[DFT (r2SCAN)] ordered Sn0.25Si0.75 (space group R3m, No. 160), (0001) biaxial strain, ε = -1.6%: V/N = 22.9 A^3/atom
[hybrid DFT (HSE06)] TiTa2Cr (space group P4/mmm): V/N = 16.2 A^3/atom
[r2SCAN+rVV10] TaCr7 (space group I4/mmm, No. 139): V/N = 12.1 A^3/atom
[DFT (r2SCAN)] GaBiTe2 (space group C2/m, No. 12): V/N = 31.1 A^3/atom